Meep, on r2SCAN predicts that Cu₄Pd₁₅Fe (space group P4/mmm, no. 123) has a wire-grid extinction ratio at 193 nm of 7.3 dB and a wire-grid transmittance at 193 nm of 21 %.
r2SCANh predicts that Cu₃AsSe₄ (space group Pmn2₁, no. 31) has a volume of 21 Å³/atom.
HSE06 hybrid DFT predicts that BaK₂O₂ (space group P-3m1, no. 164) has a calculated least direct gap of 4.17 eV.
r2SCAN meta-GGA gives SnMgGd (space group I4/mmm, no. 139) a net magnetic moment of 0.0 μB/atom.